Calculated properties

Calculations on an O vacancy (charge 0; 1.1 Å into the amorphous HfO2 from the SiO2/HfO2 interface nearest the channel's upper face; nearest its centre are Hf at 2.0 Å, Hf at 2.1 Å and Hf at 2.2 Å) in a stack of film of HfO2 on SiO2-covered Si(001) with PBEsol on HSE06 geometries (remark: atoms' shifts narrowly missed their lab check; one small model of the interface) yield a defect-induced initial-state Hf 4f core-level shift for one atom 2.0 Å from the defect center of 0.01 eV, a defect-induced initial-state Hf 4f core-level shift for one atom 2.1 Å from the defect center of 0.03 eV, a defect-induced initial-state Hf 4f core-level shift for one atom 2.2 Å from the defect center of -0.10 eV, a defect-induced initial-state O 1s core-level shift for one atom 2.5 Å from the defect center of 0.16 eV, a defect-induced initial-state O 1s core-level shift for one atom 2.6 Å from the defect center of 0.10 eV and a defect-induced chemical shift of the oxygen 1s binding energy (initial state, one atom, lower-valued of 2 environments at 2.8 Å from the defect centre) of 0.00 eV.

With PBEsol on HSE06 geometries, we obtain for interstitial H (charge -1; 3.5 Å into the amorphous HfO2 from the interface; nearest its centre are H at 0.0 Å, Hf at 1.9 Å and Hf at 2.0 Å) in a stack of a-HfO2 on a-Al2O3 (remark: atoms' shifts narrowly missed their lab check; one small model of the interface; includes a wider rearrangement of the stack) a defect-induced initial-state Hf 4f core-level shift for one atom 1.9 Å from the defect center of -0.41 eV, a defect-induced initial-state Hf 4f core-level shift for one atom 2.0 Å from the defect center of -0.43 eV, a defect-induced initial-state O 1s core-level shift for one atom 2.2 Å from the defect center of -0.27 eV, a defect-induced chemical shift of the oxygen 1s binding energy (initial state, one atom, lower-valued of 2 environments at 2.3 Å from the defect centre) of -0.26 eV, a defect-induced O 1s BE shift without final-state effects (one atom 2.3 Å from the defect center, higher signed value of the 2 site types there) of 0.07 eV and a defect-induced initial-state O 1s core-level shift for one atom 2.4 Å from the defect center of -0.19 eV.